{"compound": "vitreous Si4O5N2", "system": "reaction Si-N + H2 → Si-H + H-N of one molecule with one Si-N bond, at one 1.84 Å Si–N bond chosen for both a low-energy transition state and a low-energy product, with the attacked Si bonded to 3 O and 1 N and the leaving N bonded to 3 Si at 110° and 142° to the bond", "method": "rev-vdW-DF2 on r2SCAN+rVV10 geometries", "remark": "the same calculation in r2SCAN+rVV10 missed its lab check on reaction energies; a learned potential made the glass", "Δ_rE relative to the infinitely separated molecule and glass, negative if exoergic [eV]": -1.06}
{"compound": "OH/H2O-terminated GaN(0001) in a 3:1 ratio over all outermost Ga atoms", "system": "reaction O-H* + SiH3(NiPr2) → O-SiH3* + HNiPr2 (first ligand exchange), A = 1.05 nm² per surface cell", "method": "r2SCAN+rVV10", "remark": "not checked against measurements; other bonds change too; the polar slab has an unscreened field", "reaction energy from separated reactants to separated products [eV]": -0.59, "ΔE_rxn from the separated reactants to the adsorbed products, prior to desorption [eV]": -1.05, "desorption energy of the gaseous product [eV]": 0.46}